First-principles data

formula; space group; functional; remark; excess enthalpy over a mechanical mixture of I4/m Ba₃ReO₆ and I4/m Sr₃ReO₆ [meV per atom]
tetragonal BaSr₂ReO₆; I4/m, tetragonal; MACE-MPA-0 (machine-learned potential); doubtful: the cell and its end members may not have kept one structure; 89.34